DFT results

* Zr(NMe2)4 adsorbed on Si(100)-(2×1), with one F on each dimer atom, molecularly adsorbed at 0.85 per nm²: RPBE-D3//r2SCAN+rVV10 (remark: not checked against measurements; at best metastable, as a reacted form is lower in r2SCAN+rVV10) adsorption energy (negative if bound) -1.02 eV
* CF3COOH adsorbed on amorphous SiO2 with 4.1 OH per nm², coverage 0.69 per nm², intact: ωB97M-V//r2SCAN+rVV10 (remark: the same calculation in r2SCAN+rVV10 missed its lab check; one small patch, and a learned potential made the glass; the surface is metastable, as it has a lower form) adsorption energy (negative if bound) -1.00 eV
* P(OEt)3 adsorbed on hydroxylated α-Al2O3(0001), with 15.3 bridging OH per nm², molecularly adsorbed at 0.73 per nm²: HSE06-D3//r2SCAN+rVV10 (remark: not checked against measurements) adsorption energy (negative if bound) -1.12 eV
* H2O adsorbed on Rh(111) precovered with 7.9 O per nm², 1.01 nm² cell: optB88-vdW//rev-vdW-DF2 (remark: the same calculation in rev-vdW-DF2 missed its lab check on clean surfaces; the layer rearranges into a higher form than its reference, and a lower one may exist; the search may have missed a lower arrangement of the layer) adsorption energy E_ads (negative = bound) -0.48 eV, change in adsorption energy relative to the clean surface (positive = weaker binding) 0.04 eV